1. NbMo2S6 (Cm), sheet, 1 layer: PBE+D3(BJ) density of electronic states g(E) within roughly 0.2 eV on either side of the Fermi level 0.454 states/eV per atom
2. vanadium nitride (P6₃mc), (112̄0) surface, 4.5 Å thick film: BLYP density of electronic states g(E) within roughly 0.2 eV on either side of the Fermi level 0.717 states/eV per atom
3. ThCr2Si2-type LaPd₂As₂, (100) surface, 12.7 Å thick film: LDA density of electronic states g(E) within roughly 0.2 eV on either side of the Fermi level 0.391 states/eV per atom
4. Ru₃Co (C2/m), (001) surface, 4.6 Å thick film: LDA density of electronic states g(E) within roughly 0.2 eV on either side of the Fermi level 1.539 states/eV per atom
5. orthorhombic platinum silicide, (100) surface, 8.4 Å thick film: rev-vdW-DF2 density of electronic states g(E) within roughly 0.2 eV on either side of the Fermi level 0.319 states/eV per atom
6. CoPd (Pmmn), (100) surface, 5.3 Å thick film: optB88-vdW density of electronic states g(E) within roughly 0.2 eV on either side of the Fermi level 1.033 states/eV per atom, spin polarization near E_F -73.54 %, maximum local spin moment 2.027 Bohr magnetons
7. FeCo₂, (0001)-oriented film, roughly 12 Å in thickness, a {111} face of the cubic parent, outermost cobalt substituted with iridium: PBE density of electronic states g(E) within roughly 0.2 eV on either side of the Fermi level 1.302 states/eV per atom, spin polarization near E_F 6.80 %, maximum local spin moment 2.102 Bohr magnetons
8. Zr₂PdZn (P4/mmm), (110) surface, 7.1 Å thick film: PBEsol density of electronic states g(E) within roughly 0.2 eV on either side of the Fermi level 1.271 states/eV per atom
9. cubic YSn₃, (111) surface, 5.4 Å thick film: PW91 density of electronic states g(E) within roughly 0.2 eV on either side of the Fermi level 0.542 states/eV per atom
10. B31 nickel monosilicide, (100) surface, 10.2 Å thick film: PBEsol (remark: doubtful: the average over energy may be far from the value at the Fermi level itself, and can even change the other way) density of electronic states g(E) within roughly 0.2 eV on either side of the Fermi level 0.427 states/eV per atom
11. HfP (Fm-3m), (001) surface, 15.7 Å film: r²SCAN density of electronic states g(E) within roughly 0.2 eV on either side of the Fermi level 0.390 states/eV per atom
12. hcp Gd (P63/mmc), (0001) surface, 8.7 Å film: revPBE (remark: doubtful) density of electronic states g(E) within roughly 0.2 eV on either side of the Fermi level 1.344 states/eV per atom, spin polarization near E_F 52.50 %
13. WMo2 (I4/mmm): PBE density of electronic states g(E) within roughly 0.2 eV on either side of the Fermi level 0.557 states/eV per atom, Fermi velocity averaged over the Fermi surface 7.274 10⁵ m/s
14. indium (P6₃/mmc): PBEsol (remark: doubtful) density of electronic states g(E) within roughly 0.2 eV on either side of the Fermi level 0.456 states/eV per atom, Fermi velocity averaged over the Fermi surface 10.38 10⁵ m/s
15. AlCu (P4/mmm): LDA density of electronic states g(E) within roughly 0.2 eV on either side of the Fermi level 0.328 states/eV per atom, Fermi velocity averaged over the Fermi surface 9.678 10⁵ m/s
16. OsRuB₄ (Pmm2), (110) surface, 9.7 Å thick film: r²SCAN density of electronic states g(E) within roughly 0.2 eV on either side of the Fermi level 0.299 states/eV per atom
17. Nb₂CN (R3̄m), (112̄0) surface, 6.3 Å thick film: PBE density of electronic states g(E) within roughly 0.2 eV on either side of the Fermi level 0.571 states/eV per atom
18. palladium, (001)-oriented film, ca. 10 Å thick, outermost palladium exchanged for gold: PBE density of electronic states g(E) within roughly 0.2 eV on either side of the Fermi level 1.240 states/eV per atom
19. CsCl-type AlPd, (110) surface, 8.6 Å thick film: PW91 density of electronic states g(E) within roughly 0.2 eV on either side of the Fermi level 0.385 states/eV per atom
20. RuPdZnPb (P4mm), (110) surface, 11.4 Å thick film: r²SCAN+SOC density of electronic states g(E) within roughly 0.2 eV on either side of the Fermi level 0.533 states/eV per atom
21. TaWO₄ (Cmmm), (010) surface, 14.2 Å thick film: LDA density of electronic states g(E) within roughly 0.2 eV on either side of the Fermi level 0.505 states/eV per atom
22. SrAl₂Si₂ (P3̄m1): PBE density of electronic states g(E) within roughly 0.2 eV on either side of the Fermi level 0.134 states/eV per atom
23. CoNiSi (Pnma), (100) surface, 9.8 Å thick film: PBEsol density of electronic states g(E) within roughly 0.2 eV on either side of the Fermi level 0.928 states/eV per atom
24. IrNiGeSi (Pmm2), (110) surface, 4.5 Å thick film: r²SCAN density of electronic states g(E) within roughly 0.2 eV on either side of the Fermi level 0.581 states/eV per atom
25. NbW₂Mo₃ (Amm2), (010) surface, 9.0 Å thick film: PBE density of electronic states g(E) within roughly 0.2 eV on either side of the Fermi level 0.764 states/eV per atom
26. WMoSi₄ (P4/mmm), (101) surface, 11.9 Å thick film: PW91 density of electronic states g(E) within roughly 0.2 eV on either side of the Fermi level 0.434 states/eV per atom
27. RuNi₃ (Pmmn): PBEsol density of electronic states g(E) within roughly 0.2 eV on either side of the Fermi level 1.791 states/eV per atom
28. TiNbC₂ (R3̄m), (112̄0) surface, 9.3 Å thick film: LDA density of electronic states g(E) within roughly 0.2 eV on either side of the Fermi level 0.381 states/eV per atom
29. inverse Heusler Mn₂RuSi (F4̄3m), (110) surface, 4.1 Å thick film: LDA density of electronic states g(E) within roughly 0.2 eV on either side of the Fermi level 0.923 states/eV per atom, spin polarization near E_F -18.09 %, maximum local spin moment 4.036 Bohr magnetons
30. TiNbCN (C2/m): r²SCAN density of electronic states g(E) within roughly 0.2 eV on either side of the Fermi level 0.353 states/eV per atom
31. Re₃Co, (101̄0)-oriented film, ca. 9 Å thick, outermost rhenium exchanged for tungsten: LDA density of electronic states g(E) within roughly 0.2 eV on either side of the Fermi level 1.107 states/eV per atom
32. Au₃In (Pmmn): LDA density of electronic states g(E) within roughly 0.2 eV on either side of the Fermi level 0.316 states/eV per atom